Calculated properties

| Compound | Symmetry | Case | Functional | Remark | Midgap formation energy [eV] |
|---|---|---|---|---|---|
| Cu2GaAlTe4 | I-4 | Cu on Ga's site, in the growth that favours it most | r²SCAN+rVV10 with HSE06 band edges | further charges may be stable | 0.03 |
| α-PbO | P4/nmm | Sr on Pb's site, in the growth that favours it most | r²SCAN+rVV10 with HSE06 band edges | - | 0.71 |
| Ag2SiSe3 | P21/c | interstitial H, in the growth that favours it most | r²SCAN with HSE06 band edges | - | 1.40 |
| GaInAg₂O₄ | P3̄m1 | substitutional strontium on the silver site (Sr_Ag), equilibrated with the crystal's decomposition phases | r²SCAN with HSE06 band edges | - | 1.93 |
| Ba2CaAl2P4 | C2/m | interstitial H, in the growth that favours it most | r²SCAN+rVV10 with HSE06 band edges | - | 0.91 |
| P₂N₆H₁₀S | P2₁/c | sulfur-site vacancy (V_S), equilibrated with the crystal's decomposition phases | r²SCAN+rVV10 with HSE06 band edges | - | 1.25 |
| brownmillerite-type In₂Sr₂O₅ | - | hydrogen interstitial (Hᵢ), Δμ at the growth limit of lowest defect ΔHf | r²SCAN with HSE06 band edges | - | 0.30 |
| ZnMg₃O₄ | Cm | oxygen-site vacancy (V_O), Wyckoff position 2a at (0.3, 0, 0.3), chemical potentials most favourable to the defect | r²SCAN with HSE06 band edges | further charges may be stable | 1.67 |